In4 S3 Sb1 in I4/mmm, No. 139 by r2SCAN+rVV10 => magnetization M 0.00 μB/atom
Cd1 S4 Zn3 in Pmn21, No. 31 by r2SCANh => magnetization M 0.00 μB/atom
S5 Se1 Y5 in C2/m, No. 12 by r²SCAN => magnetization M 0.00 μB/atom
Cu4 Mn1 Te4 in I-42m, No. 121 by r²SCAN => magnetization M 0.41 μB/atom
In3 Ni2 Sc3 in P-62m, No. 189 by r²SCAN => magnetization M 0.00 μB/atom
Ca3Ni2Sn7 in Cmmm by r2SCAN+rVV10 => magnetization M 0.00 μB/atom
C1 F1 Ti2 in R-3m, No. 166 by r²SCAN => magnetization M 0.00 μB/atom
CdAs2 in P63/mmc by optB86b-vdW => magnetization M 0.00 μB/atom
Sr4SbAsO in P4/nmm by r²SCAN => magnetization M 0.00 μB/atom
Al2GeO5 in Cmcm by r²SCAN => magnetization M 0.00 μB/atom
Pt2SeS in P-4m2 by r2SCANh => magnetization M 0.00 μB/atom
ZrTa3C4 in Cmmm by r²SCAN => magnetization M 0.00 μB/atom